Calculated properties

formula & space group & theory & orbital-resolved DOS at EF for Y 4d (eV⁻¹ per Y atom) & orbital-resolved DOS at EF for Ag 4d (eV⁻¹ per Ag atom) & orbital-resolved DOS at EF for Si 3p (eV⁻¹ per Si atom) \\
\hline
YAgSi & Pnma & DFT (r2SCAN) & 0.24 & 0.021 & 0.052 \\